The reaction O-H* + SiH3(NSi2H6) → O-SiH3* + disilazane on amorphous SiO2 with 4.1 OH per nm² (1.45 nm² cell, gas at 10 Pa) was studied in transition-state theory on optB88-vdW//r2SCAN+rVV10 (remark: r2SCAN+rVV10 missed its lab check on sticking probabilities; one patch of a glass that a learned potential made; the slab has a lower form), where its activation energy of the reaction from the adsorbed state, from the local Arrhenius slope at 250 °C equals 0.53 eV, its log10 k_fwd (k_fwd in s⁻¹, adsorbed reactant) at 250 °C equals 6.0, its common logarithm of the rate coefficient for the reverse process (per second) at 250 °C equals 2.8 and its log10 of the reactive sticking coefficient at 250 °C equals -3.4.